DFT results

| crystal | space group | theory | bulk modulus K [GPa] | expt. |
|---|---|---|---|---|
| bct C | I4/mmm | DFT (r2SCAN) | 420 | C (diamond): bulk modulus = 443 GPa (isothermal) |
| Re2CuGa | P4/mmm | PET-OMat-S (machine-learned potential) | 229 | - |